crystal; space group; system; theory; remark; result
VReCoPt; P2/m; -; PBEsol+DMFT; -; "largest paramagnetic-state d-shell local moment at long times 0.222 Bohr magnetons; largest instantaneous d-electron local moment 1.814 Bohr magnetons; effective mass enhancement 1.234"
SrCo2Al9; P6/mmm; -; PBEsol+DMFT; -; "largest paramagnetic-state d-shell local moment at long times 0.035 Bohr magnetons; largest instantaneous d-electron local moment 1.285 Bohr magnetons"
PdNi5; P-62m; -; PBEsol+DMFT; -; "largest paramagnetic-state d-shell local moment at long times 0.421 Bohr magnetons; largest instantaneous d-electron local moment 1.046 Bohr magnetons"
MnAl10Au2; P1; close pair; PBEsol+DMFT; doubtful: the result may owe much to the strain of another method's geometry; "largest paramagnetic-state d-shell local moment at long times 1.347 Bohr magnetons; largest instantaneous d-electron local moment 2.328 Bohr magnetons"